Computed values

With r2SCAN, we obtain for a (10$\bar{1}$0) slab of hexagonal Al$_{3}$RuHf$_{2}$ (space group P6$_{3}$/mmc) (13.6 Å slab) an average nearest-neighbour interatomic distance of 2.715 Å, a film thickness (nucleus to nucleus) of 12.31 Å and a min. internuclear distance of 2.550 Å.

With HSE06, we obtain for triclinic Au$_{2}$GeBi$_{2}$ (space group P$\bar{1}$) (remark: doubtful: it includes the strain energy of another functional's geometry) a ΔE$_{f}$ of 0.1 eV per atom.

Calculations on Cs5HBr4 (space group I4/mmm) with PBEsol yield an electron effective mass of 0.50 m0.

With r²SCAN+D3(BJ)-ATM, we obtain for YZnPS (space group R-3m) a ΔE$_{f}$ of -1.4 eV per atom.